Calculated properties

trigonal Ba3Te2Se in P-3m1, #164 by r²SCAN+rVV10 => square root of the c-axis mean-square displacement (MSD) of Ba at 298 K 0.109 Å, rms displacement of Ba perpendicular to c at 298 K 0.107 Å, square root of the c-axis mean-square displacement (MSD) of Te at 298 K 0.109 Å, rms displacement of Te perpendicular to c at 298 K 0.109 Å, square root of the c-axis mean-square displacement (MSD) of Se at 298 K 0.113 Å, rms displacement of Se perpendicular to c at 298 K 0.109 Å
rhombohedral CaLaNS in R3m, #160 by r2SCAN => square root of the c-axis mean-square displacement (MSD) of S at 298 K 0.084 Å, rms displacement of S perpendicular to c at 298 K 0.087 Å